- SiH3CH3* ⟶ SiH2CH3* + H* on a 6.3 nm⁻² Cl-precovered, Si-terminated PtSi(011) surface (b < a < c), 1.58 nm² surface supercell: RPBE//rev-vdW-DF2 (remark: the surface itself rearranges) E_a,rev (from separately adsorbed products) 0.46 eV, transition-state energy referenced to the vapour-phase reactant 1.41 eV